When CaCu2Si8O20 (P-42_1c, No. 114) is calculated with DFT (r2SCAN), the in-plane (ab) electron effective mass is 26 m₀.

We ran DFT (r2SCAN) on SrSi7P10 (P1) and found that its electron effective mass at 25° from the b axis is 0.21 m₀, its electron effective mass in a direction tilted 32 degrees from the perpendicular to the ab plane is 0.45 m₀ and its conduction-band effective mass 10° off the bc-plane normal is 1.3 m₀.

When Cs2TeO4 (Pnma, No. 62) is calculated with DFT (r2SCAN), the electron effective mass along the a axis is 0.58 m₀, the effective mass of electrons along the crystallographic c axis is 0.66 m₀ and the electron effective mass along the b axis is 0.67 m₀.

We ran r2SCAN+U+rVV10 on Ni(AsF6)2 (P-1) and found that its electron effective mass along the a axis is 3.6 m₀.